Calculated properties

OH-terminated α-cristobalite SiO₂(101) bearing 4.9 single Si–OH groups per square nanometer, Cl atom (in Cl3HW; bonded to W; Cl-W 2.32 Å; one of 2 alike) of the adsorbed product of the step O-WCl4* + AlHMe2 → O-WHCl3* + AlMe2Cl (earlier: WCl5 binds at O-H and loses Cl as HCl), adsorbate coverage of 0.61 per nm² / HSE06 ΔSCF on r2SCAN+rVV10 geometries (remark: its lab check passed, but had no case like this; the product may have lower forms) / core-level Cl 2p3/2 binding energy (from the vacuum level of the adsorbate-free surface, calibrated to one measured line): 204.17 eV